BEEF-vdW on rev-vdW-DF2 geometries predicts that an ordered monolayer of the alcohol C18H38O (R-OH → RO* + H*, R = octadecyl, H* on a surface anion) on bare tetragonal SrTiO3(001), SrO-ended (remark: this kind of calculation missed its lab check) has an optimal packing density in terms of energy per molecule, comparing 3.3 and 4.95 of 3.30 molecules/nm².
RPBE//rev-vdW-DF2 gives the reaction Cu(CH3CH(CH2)CH3)* → Cu(CH3C(CH2)CH3)* + H* on Al/Cu-terminated η2-CuAl(001) (axes b < c < a) (remark: this method puts whole depositions too far uphill) a reaction energy relative to isolated adsorbed species, without coadsorbate interactions of 0.37 eV.
r2SCAN gives Ga-substituted polar orthorhombic ZrO2 with Ga on 12.5% of cation sites and 3.12% of the O sites vacant to compensate it (clamped to the polar phase's (001) plane at -2% biaxial strain, in its own lowest orientation, one quasi-random Zr28Ga4O62 cell) (remark: not checked against measurements) an energy difference ΔE w.r.t. the monoclinic (m) film of 10.9 meV per formula unit.
DD-r²SCAN predicts that the vacancy-vacancy pair (VO–VO) in α-quartz silica (net spin 1 μB at charge +1 and 0 μB at charge 0, in a metastable form at charge +1) (remark: one charge is never the lowest (negative U)) has a generalised configuration coordinate offset ΔQ between the +1 and 0 charge states of 2.63 amu^½ Å and a largest single-atom relaxation between charge states +1 and 0 of 0.27 Å.
HSE06 ΔSCF on r²SCAN geometries gives an O atom (of a hydroxyl; neighbours In at 2.16 Å (which has 6 O), In at 2.22 Å (5 O), In at 2.46 Å (6 O); H at 0.970 Å; 0.97 Å from the defect) at interstitial H (charge +1; as a hydroxyl; nearest metals In at 2.5 Å, In at 2.6 Å, In at 2.6 Å, In at 2.8 Å and In at 3.1 Å) in a-InGaZnO (In:Ga:Zn = 10:1:1) (remark: a learned potential made the glass; includes a lasting rearrangement of the glass; without the cell's charged background, about 0.2 eV higher per unit of positive charge) an O 1s core-level binding energy shift relative to the O average in the defect-free film of 1.59 eV.
rev-vdW-DF2 gives a single Ni adatom on a bare TiO2 anatase (101) slab (remark: the same calculation in r2SCAN+rVV10 missed its lab check on barriers; the adatom is metastable, as it's lower once it enters or rearranges the surface; it may sink or react before it hops; it lies within the top layers, so is no ordinary adatom; assumes that the spin changes freely along the path) a lowest hopping diffusion barrier of 1.003 eV and an activation energy for adatom hopping in the second easiest direction of 1.370 eV.
rev-vdW-DF2 gives the reaction Zr(N(CH3)2)3(Cp)* → Zr(CH3NCH2)(N(CH3)2)2(Cp)* + H* on Al-terminated D023-ZrAl3(110) (remark: this method puts whole depositions too far uphill) a reaction energy relative to isolated adsorbed species, without coadsorbate interactions of -0.61 eV.
HSE06 predicts that the magnesium-vacancy pair (MgC–VC) in diamond (carbon) (charge +1, spin 3/2, about C2h symmetry, nucleus: C with 4 C at 1.54 to 1.56 Å, 4.46 Å from the atom with the most spin, mean of 8 alike) (remark: a state with opposed spins is lower; the ground state is unsure) has a ¹³C hyperfine tensor eigenvalue with the smallest absolute value of 4.47 MHz, a ¹³C hyperfine tensor eigenvalue with the second-largest absolute value of 4.56 MHz, a largest-magnitude principal value of the ¹³C hyperfine tensor of 7.18 MHz and a core polarisation term of the ¹³C isotropic HFCC of -0.71 MHz.
DD-r²SCAN gives Ga on Mg's site next to Na on Mg's site in MgO (space group Fm-3m) (in its lowest form at each charge) (remark: the pair may not be bound; not checked against measurements) a minimum principal component of the elastic dipole tensor, charge state -2, Fermi level at the valence band maximum (positive for expansion) of 22.0 eV, a middle eigenvalue of the elastic dipole tensor, charge state -2, EF at the valence band maximum (positive for lattice expansion) of 24.0 eV and a maximum eigenvalue of the elastic dipole tensor Pij for q = -2 and EF = E_VBM (positive = expansive) of 25.8 eV.
r2SCAN gives W_Co at the Σ5 (310)[001] STGB in fluorite-type CoSi2 (1.12 solute atoms per nm²) (remark: not checked against measurements; a lower structure may exist; a lower, rearranged form isn't counted) an E_seg at the most stable site vs. the same site type in bulk CoSi2 (negative if bound) of -2.17 eV.
r2SCAN predicts that palladium incorporated on the ruthenium sublattice (PdRu) in ruthenium monosilicide (space group Pm-3m, No. 221) has a QTAIM atomic charge q(Pd) of -0.60 e, a local magnetic moment on Pd of 0 μB, a relaxation volume of 3.8 Å³, a closest Pd-Si contact of 2.59 Å and a closest Pd-Ru contact of 2.88 Å.
r²SCAN molecular dynamics gives one impact of a neutral 25 eV Ar atom on β-Si3N4(0001) (6.0 NH2, 6.0 NH per nm²) after NH2 → F exchange at 4.0 per nm² (incident along the normal, aimed at a point 0.1 Å from the highest Si atom, on a line that passes 0.54 Å from H 0.8 Å above the top and 0.95 Å from N at the top, slab at 0 K, depths below the host's highest atom, negative above it) (remark: one trajectory, not a mean) an instantaneous penetration depth of the projectile at 1.2 fs of -3.75 Å, an instantaneous penetration depth of the projectile at 7.1 fs of -3.10 Å, an instantaneous penetration depth of the projectile at 13 fs of -2.45 Å, an instantaneous penetration depth of the projectile at 19.1 fs of -1.82 Å, an instantaneous penetration depth of the projectile at 26.2 fs of -1.18 Å and an instantaneous penetration depth of the projectile at 34.8 fs of -0.58 Å.
ωB97M-V//r²SCAN+rVV10 predicts that the reaction AsH3(g) + Cl* → AsH2* + HCl(g) (exchange with a surface group; the two bonds swap partners) at a surface Ge atom on Cl-covered Ge(110) (1.36 nm² cell) (remark: not checked against measurements; includes the strain of a crowded layer) has an adsorption energy before reaction (negative if bound) of -0.22 eV, an overall reaction energy, from separated reactants to separated products of -0.21 eV, an E_rxn with the gaseous product still adsorbed, relative to the separated reactants of -0.42 eV and an E_des of the gaseous product of 0.21 eV.
r²SCAN+rVV10//rev-vdW-DF2 predicts that the reaction AlH3(N(CH3)3)* → AlH2(N(CH3)3)* + H* on Al/Rh-terminated RhAl(110) precovered with 3.0 CH2CHCH2 per nm² (1.01 nm² cell) (remark: the same calculation in rev-vdW-DF2 missed its lab check on clean surfaces' barriers) has a reaction barrier measured from the adsorbed reactant of 0.22 eV, a transition-state energy relative to the gas-phase reactant of -2.54 eV and a transition-state destabilisation relative to the clean surface, both energies referenced to the gas (positive = less stable) of 1.01 eV.
r2SCAN predicts that Ag migration by the vacancy mechanism in NbSi2 (space group P6222) (on Nb's site, paired with a vacancy of Nb) has a Bader charge on Ag at the saddle point of -0.23 e, a magnetic moment of Ag at the transition state of 0 μB, a V_rel (saddle point) of 6.4 Å³, a closest Ag-Si contact in the saddle-point configuration of 2.59 Å and a closest Ag-Nb contact in the saddle-point configuration of 3.02 Å.
DD-PBE0 on HSE06 geometries predicts that rhodium incorporated on the gallium sublattice (RhGa) in monoclinic gallium(III) oxide (charge +1, spin 1/2, on the Ga site with 6 O at a mean 2.00 Å, about Cs symmetry, nucleus: Ga with 4 O at 1.82 to 1.88 Å, 3.36 Å from the atom with the most spin, mean of 2 alike) (remark: the sign means little, as η is near 1) has a ⁶⁹Ga nuclear quadrupole coupling eQV_zz/h of 22.2 MHz.